DFT results

According to r2SCAN with HSE06 band edges, O-site C (C_O) in Pb(OH)I (Pnma) (chemical potential limit: equilibrium with host decomposition phases) (remark: further charges may be stable) has a defect formation energy at mid-gap of 5.20 eV. At the r2SCAN with HSE06 band edges level, Cd-site Y (Y_Cd) in CdPdF6 (R-3) (defect formation energy minimized over growth conditions) (remark: further charges may be stable) shows a defect formation energy at mid-gap of 0.22 eV. According to r2SCAN+rVV10 with HSE06 band edges, N on Se's site in RbAuSe (Cmcm) (in the growth that favours it most) has a defect formation energy at mid-gap of 3.53 eV. At the r2SCAN with HSE06 band edges level, O vacancy in WMoO6 (Amm2) (site 4e at 0.5 0.24 0.34, in the growth that favours it most) (remark: further charges may be stable) shows a defect formation energy at mid-gap of -0.55 eV. At the r2SCAN+rVV10 with HSE06 band edges level, a Mg-on-La antisite (Mg_La) in LaMg3Bi3 (R-3) (defect formation energy minimized over growth conditions) shows a defect formation energy at mid-gap of 0.24 eV. According to r2SCAN+rVV10 with HSE06 band edges, Mg-site Li (Li_Mg) in MgGa2SnAs4 (I-42m) (defect formation energy minimized over growth conditions) has a defect formation energy at mid-gap of 0.42 eV. According to r2SCAN with HSE06 band edges, Sn vacancy in Cd2SnSiP4 (I-4) (in the growth that favours it most) (remark: further charges may be stable) has a defect formation energy at mid-gap of 2.48 eV. According to r2SCAN with HSE06 band edges, H in an interstitial position (H_i) in pseudobrookite-type MgTi2O5 (defect formation energy minimized over growth conditions) (remark: further charges may be stable) has a defect formation energy at mid-gap of -0.10 eV. According to r2SCAN with HSE06 band edges, interstitial P in CuPt-ordered Ga2AsP (R3m) (in the growth that favours it most) has a defect formation energy at mid-gap of 3.70 eV. At the r2SCAN+rVV10 with HSE06 band edges level, C-site N (N_C) in Sc2CF2 (P-3m1) (defect formation energy minimized over growth conditions) (remark: further charges may be stable) shows a defect formation energy at mid-gap of -0.84 eV. At the r2SCAN with HSE06 band edges level, B on N's site in Ca3BN3 (P4/mmm) (site 2g at 0 0 0.33, in the growth that favours it most) (remark: further charges may be stable) shows a defect formation energy at mid-gap of 2.36 eV. At the r2SCAN with HSE06 band edges level, an O vacancy (V_O) in NaPO3NH3 (P6_3) (chemical potential limit: equilibrium with host decomposition phases) (remark: further charges may be stable) shows a defect formation energy at mid-gap of 1.49 eV.